First-principles data

| Crystal | Space group | Functional | Highest magnetic moment on any atom [μ_B] | net magnetization [T] | FM stabilisation energy against the most favourable competing order [meV per magnetic atom] |
|---|---|---|---|---|---|
| Ni<sub>6</sub>GeO<sub>8</sub> | Fm-3m | r2SCAN+U+rVV10 | 1.66 | 0.00 | -102 |
| Mn<sub>4</sub>KAs<sub>3</sub> | P4/mmm | DFT (r2SCAN) | 3.96 | 0.00 | -388 |